formula & space group & theory & bulk modulus K [GPa] & observed \\
\hline
Al & - & r2SCAN & 93 & bulk modulus = 70 GPa (typical value) \\
MgMn$_5$O$_8$ & I$\bar{4}$m2 & r²SCAN+U & 143 & - \\
Sr2Ag5ScS6 & C2/m & r2SCAN & 65 & - \\
Mn5SiC & Cmcm & r2SCAN & 133 & - \\
Nd$_2$CoOs$_3$ & R$\bar{3}$m & r2SCAN & 175 & - \\
NdHfSbO$_6$ & P312 & r2SCAN & 147 & - \\
BeCdSi$_2$As$_4$ & I$\bar{4}$ & r2SCAN & 75 & - \\
ScMg$_2$Zn & F$\bar{4}$3m & r2SCAN & 57 & - \\
Sr2Ag2ZrS5 & C2/m & r2SCAN & 67 & - \\
ErNiGa4 & Cmcm & r2SCAN & 102 & - \\
Mo$_2$Fe$_{21}$C$_6$ & Fm$\bar{3}$m & r2SCAN & 250 & - \\
PbTa3S6 & P63/mcm & r²SCAN+rVV10 & 75 & - \\
Li$_3$AgGe & R3m & r²SCAN+rVV10 & 45 & - \\
Ni$_2$Co(PO$_4$)$_2$ & P2$_1$/c & r²SCAN+U & 111 & - \\
LaYO$_3$ & P3m1 & r2SCAN & 132 & - \\
SrCu3Mn4O12 & Im-3 & r²SCAN+U & 213 & - \\
YCu4In & F-43m & r2SCAN & 116 & - \\
SrMg$_4$Ga$_2$ & Cmmm & r2SCAN & 43 & - \\
K2Ti4O9 & C2/m & r²SCAN+rVV10 & 83 & - \\
CoAl3O6 & R3 & r²SCAN+U+rVV10 & 263 & - \\
In3VO7 & Cmcm & r2SCAN & 169 & - \\
CaPbTe$_2$ & P4/mmm & r²SCAN+rVV10 & 44 & - \\
ZnO & - & r2SCAN & 150 & bulk modulus = 143.5 GPa (hexagonal, single crystal, 293 K, Reuss value from single-crystal elastic constants) \\
reidite (ZrSiO$_4$) & I4$_1$/a & r2SCAN & 246 & ZrSiO4 (zircon, I41/amd): bulk modulus = 227 GPa \\